formula & system & method & theoretical band gap [eV] & experimental value \\
\hline
CuPt-type InGaP$_{2}$ & (11$\bar{2}$0)-oriented surface, 8.0 Å thick & HSE06@PBE & 1.96 & bulk Ga0.5In0.5P (CuPt-ordered, R3m): band gap 1.85 eV (298 K, ordered alloy, smallest gap observed) \\